r²SCAN + SOC gives monoclinic La3Ge3Cl2 in C2/m (remark: The undoped crystal's own electrons and holes change the coefficient by 10 μV/K or more up to 10²¹ per cm³ at 300 K, up to 10²¹ at 600 K and up to 10²¹ at 900 K, and the second set's often at heavier doping and lower temperature too. Those values, of which some even have their sign reversed, hang on the overlap, and on giving electrons and holes the same relaxation time. r2SCAN can close a real gap. HSE06 gives these bands no gap) a relaxation-time-normalized electrical conductivity of the undoped crystal at 300 K of 69 ×10¹⁸ per Ω m s, a relaxation-time-normalized electrical conductivity of the undoped crystal at 600 K of 68 ×10¹⁸ per Ω m s and a relaxation-time-normalized electrical conductivity of the undoped crystal at 900 K of 67 ×10¹⁸ per Ω m s.